DFT results

Formula & Symmetry & Theory & Density [g/cm3] & Cohesive energy (E$_{coh}$) [eV per atom] & Fermi-level density of states [per eV per atom] \\
\hline
Mn$_8$Ge & Cmcm & r²SCAN & 6.43 & 3.34 & 0.462 \\